Q: What does DFT-r2SCAN give for Cu3AsS3Se (space group Aem2)?
A: The density of states within about 0.4 eV of the Fermi level is 0.213 states/eV per atom and the energy relative to the Cm order is 0.784 meV/atom.

Q: What does r2SCAN+D3(BJ) give for SnIn6Te10 (space group R-3m)?
A: The density of states within about 0.4 eV of the Fermi level is 0.308 states/eV per atom.

Q: What does DFT-HSE06 give for HfSi5CGe5 (space group P3m1)?
A: The density of states within about 0.4 eV of the Fermi level is 0.168 states/eV per atom.

Q: What does DFT-PBEsol give for PtNi4 (space group I4/mmm) (spins alternating (110) planes)?
A: The density of states within about 0.4 eV of the Fermi level is 2.147 states/eV per atom, the largest spin moment on one atom is 0.000 μB and the energy relative to the ferromagnetic start is 32.99 meV per Ni atom.

Q: What does DFT-PBEsol give for Hf5Zr3N8 (space group P2/m)?
A: The density of states within about 0.4 eV of the Fermi level is 0.285 states/eV per atom.

Q: What does revTPSS give for Ti3TaNb2GeSi2 (space group Amm2)?
A: The density of states within about 0.4 eV of the Fermi level is 0.771 states/eV per atom.

Q: What does DFT-HSE06 give for Co3Pd2 (space group R-3m) (spins ferromagnetic)?
A: The density of states within about 0.4 eV of the Fermi level is 0.571 states/eV per atom, the spin polarisation near the Fermi level is -61.43 % and the largest spin moment on one atom is 2.147 μB.

Task: estimate the DFT-r2SCAN result for HfCoSi (space group Pnma) (+2% biaxial strain in the (010) plane).
Answer: density of states within about 0.4 eV of the Fermi level 0.645 states/eV per atom and mean in-plane stress, positive in tension 6.122 GPa